Calculated properties

| Crystal | System | Functional | Remark | Result |
|---|---|---|---|---|
| the reaction SiH4* → SiH3* + H* on Co/Si-terminated CoSi(100) precovered with 1.9 (EtCp) per nm² | 1.56 nm² cell | r2SCAN+rVV10//rev-vdW-DF2 | the same calculation in rev-vdW-DF2 missed its lab check on clean surfaces' barriers; the saddle has no imaginary mode on a rigid slab; the saddle is mainly another motion than the bond's breaking; the slab's lower magnetic state isn't used | reverse E<sub>a</sub> relative to isolated adsorbed products 0.59 eV; transition-state level on the energy profile, with the gas-phase reactant as zero -1.25 eV |
| reaction Al(CH3)3* → Al(CH3)2* + CH3* on Al/Ni-terminated NiAl(110) precovered with 2.4 dmap per nm² | 1.64 nm² cell, dmap: 1-dimethylamino-2-propoxide | r2SCAN+rVV10//rev-vdW-DF2 | the same calculation in rev-vdW-DF2 missed its lab check on clean surfaces' barriers; the layer rearranges into a higher form than its reference, and a lower one may exist; the layer rearranges into a lower form than its reference; the layer has a lower arrangement that the search missed; the saddle has no imaginary mode on a rigid slab | reverse E<sub>a</sub> relative to isolated adsorbed products 0.77 eV |
| the reaction CH3CH2OH* → CH3CHOH* + H* on Ru(0001) precovered with 2.9 CH2CHCH2 per nm² | 1.02 nm² cell | RPBE//rev-vdW-DF2 | - | reverse E<sub>a</sub> relative to isolated adsorbed products 0.78 eV |
| the reaction SiH4* → SiH3* + H* on Ir(211) precovered with 1.6 acac per nm² | 1.82 nm² cell, acac: acetylacetonate | r2SCAN+rVV10//rev-vdW-DF2 | the same calculation in rev-vdW-DF2 missed its lab check on clean surfaces' barriers; a bond is so stretched that an adsorbate may be little more than its pieces; the layer rearranges into a higher form than its reference, and a lower one may exist; an adsorbed state may be short-lived; the layer has a lower arrangement that the search missed; counts from the reactant's rearranged layer; the search may have missed a lower arrangement of the layer; the saddle is mainly another motion than the bond's breaking; further bonds break past the saddle | reverse E<sub>a</sub> relative to isolated adsorbed products 3.37 eV |
| reaction SiCl* → Cl* + Si* on Ni-terminated δ-Ni2Si(100) (axes b < a < c) precovered with 15.3 Si per nm² | 1.05 nm² cell | r2SCAN+rVV10//rev-vdW-DF2 | the same calculation in rev-vdW-DF2 missed its lab check on clean surfaces' barriers; the barrier may be too high, as the path starts above the reactants' lowest state | reverse E<sub>a</sub> relative to isolated adsorbed products 1.20 eV |
| reaction Rh(C2H4)2(acac)* → Rh(CH3C(O)CHC(CH2)O)(C2H4)2* + H* on Rh(111) precovered with 15.9 Si per nm² | 1.57 nm² cell, acac: acetylacetonate | RPBE//rev-vdW-DF2 | - | reverse E<sub>a</sub> relative to isolated adsorbed products 1.69 eV; transition-state level on the energy profile, with the gas-phase reactant as zero 2.54 eV |
| reaction Si<sub>3</sub>H<sub>8</sub>* → SiH<sub>3</sub>SiHSiH<sub>3</sub>* + H* on Ni/Si-terminated NiSi(111) with 1.9 dmap (1-dimethylamino-2-propoxide) per nm² preadsorbed | 1.54 nm² cell, dmap: 1-dimethylamino-2-propoxide | rev-vdW-DF2 | this method missed its lab check on clean surfaces' barriers; the layer rearranges into a lower form than its reference; the layer has a lower arrangement that the search missed | reverse E<sub>a</sub> relative to isolated adsorbed products 1.17 eV |
| WOCl<sub>4</sub>* → WCl<sub>4</sub>* + O* on Si-terminated tetragonal WSi<sub>2</sub>(112) with 14.5 preadsorbed Si atoms/nm² | 1.24 nm² cell | r2SCAN+rVV10//rev-vdW-DF2 | the same calculation in rev-vdW-DF2 missed its lab check on clean surfaces' barriers; the surface itself rearranges; an adsorbed state may be short-lived; the layer rearranges into a lower form than its reference; the barrier may be too high, as the path starts above the reactants' lowest state; the saddle has no imaginary mode on a rigid slab; the search may have missed a lower arrangement of the layer; further bonds break past the saddle | reverse E<sub>a</sub> relative to isolated adsorbed products 1.92 eV |